Ni3PtZn4 (I4/mmm) by r2SCAN meta-GGA → magnetization M 0.00 Bohr magnetons per atom
Fe3Te (P4/nmm) by r2SCAN+rVV10 (remark: the magnetic order is undecided) → magnetization M 2.10 Bohr magnetons per atom
K2SnTe5 (I4/mcm) by r2SCAN meta-GGA → magnetization M 0.00 Bohr magnetons per atom
iron(II) oxide (FeO) (Immm) by r2SCAN+U+rVV10 (remark: the magnetic order is undecided) → magnetization M 0.00 Bohr magnetons per atom
LiInGe (P6_3mc) by r2SCAN meta-GGA → magnetization M 0.00 Bohr magnetons per atom
CaMg4GeAs2 (P-3m1) by r2SCAN meta-GGA → magnetization M 0.00 Bohr magnetons per atom
Sm2Pt2Pb (P4/mbm) by DFT (PBE) (remark: 4f moments left out) → magnetization M 0.00 Bohr magnetons per atom
vacancy-ordered double perovskite K2TiCl6 (Fm-3m) by r2SCAN+rVV10 → magnetization M 0.00 Bohr magnetons per atom